Computed values

With r2SCAN + Landauer transport, we obtain for aluminum at a Σ5 coincidence-site-lattice symmetric tilt boundary in fcc Cu, (210) plane and [001] tilt axis (substitutional at Cu site, 3.5 solute atoms/nm²) (remark: this method missed its lab check on pure metals' clean boundaries; may not be converged) a Δγ$_{GB}$ (specific resistance change from the clean GB) of 0.021 fΩ m², a specific resistance of 0.162 fΩ m², a mean electron reflection probability of 15.8 % and a conductance per area from the Landauer formula of 0.9743 ×10¹⁵ S/m².

With PBEsol + Landauer transport, we obtain for O interstitial at the asymmetric Σ17 (1 $\bar{5}$ 5)/($\bar{7}$ $\bar{1}$ 1) grain boundary in bcc Mo (misorientation 61.9°) (rank 45 among 60 sites, lowest MLIP energy first, solute density 0.71 nm⁻²) (remark: the same calculation in r2SCAN missed its lab check on pure metals' clean boundaries) a Δγ$_{GB}$ (specific resistance change from the clean GB) of 0.054 fΩ m², a specific resistance of 0.953 fΩ m², a mean reflection coefficient for electrons arriving from the (1 $\bar{5}$ 5) grain of 53.1 %, a mean reflection coefficient for electrons arriving from the ($\bar{7}$ $\bar{1}$ 1) grain of 55.4 % and a conductance per area from the Landauer formula of 0.5692 ×10¹⁵ S/m².

With LDA + Landauer transport, we obtain for the Mn-decorated (10$\bar{1}$2)[1$\bar{2}$10] symmetric tilt grain boundary in hcp Ru (substitutional at Ru site, 2.92 solute atoms/nm²) (remark: the same calculation in r2SCAN missed its lab check on pure metals' clean boundaries; what a magnetic solute adds depends strongly on the functional; the functionals differ on the solute's moment; may not be converged; its magnetic state is unsure) a Δγ$_{GB}$ (specific resistance change from the clean GB) of -0.025 fΩ m², a specific resistance of 0.514 fΩ m², a mean electron reflection probability of 47.1 % and a conductance per area from the Landauer formula of 0.9179 ×10¹⁵ S/m².